MgGeP2O8 [C2/m] (-2% uniaxial strain along [001]) was studied in DFT-r2SCAN, where its theoretical band gap E_g equals 4.28 eV.

Within DFT-HSE06, CdHg5S2Se4 [P1, no. 1] is found to have a theoretical band gap E_g of 0.25 eV.

Ba2LuO6P [Fm-3m, no. 225] (on the lattice of Ba2LuSbO6) was studied in DFT-r2SCAN, where its theoretical band gap E_g equals 3.46 eV.

Within mTASK, MgN4NiTh2 [Pmm2, no. 25] (+4.5% shear strain between [001] and [100]) is found to have a theoretical band gap E_g of 0.00 eV.

Ge [P21/m] was studied in HSE12s, where its theoretical band gap E_g equals 0.43 eV.

AlAsPTl [P-4m2, no. 115] was studied in DFT-HSE06, where its theoretical band gap E_g equals 0.89 eV.

PdSe [P4_2/mmc, no. 131] (at 3 GPa) was studied in DFT-HSE06 (remark: doubtful), where its theoretical band gap E_g equals 0.22 eV. When PdSe (B34, P42/m) is measured, the band gap is 0.2 eV (polycrystal, thermal gap, n-type).

Within DFT (LDA), AuPd2In [P4/mmm] is found to have a theoretical band gap E_g of 0.00 eV.

AgAl [P4mm, no. 99] was studied in DFT-PBEsol, where its theoretical band gap E_g equals 0.00 eV.

Within DD-RSH-CAM, Mg3Zn2Se2Te3 [R3m] (+3% biaxial strain in the (10-10) plane) is found to have a theoretical band gap E_g of 2.10 eV.

zinc-blende CdSe [F-43m, no. 216] (+1.5% biaxial strain in the (111) plane) was studied in DFT (LDA), where its theoretical band gap E_g equals 0.30 eV. Measurements on unstrained CdSe (zincblende, F-43m) find a band gap of 1.67 eV.

Cd3Pt4Cu [I4/mmm] was studied in DFT-PBEsol, where its theoretical band gap E_g equals 0.00 eV.

Within DFT-HSE06, Sn3Ge2C [I-4m2] (-2% uniaxial strain along [001]) is found to have a theoretical band gap E_g of 0.00 eV.

Within BLYP, Ba3Hf2O9Sn [P-3m1, no. 164] is found to have a theoretical band gap E_g of 4.34 eV.

AlYZn2 [R-3m, no. 166] (on the lattice of YPd2Al) was studied in DFT-HSE06, where its theoretical band gap E_g equals 0.00 eV.

Be5CdTe6 [P31m, no. 157] was studied in evGW@r²SCAN, where its theoretical band gap E_g equals 3.17 eV.